Computed values

We ran optB88-vdW//rev-vdW-DF2 on the SiH(a) → H(a) + Si(a) dissociation step on the W(110) facet (remark: the same calculation in rev-vdW-DF2 missed its lab check; the saddle is mainly another motion than the bond's breaking) and found that its transition-state energy relative to the adsorbed reactant is 0.35 eV.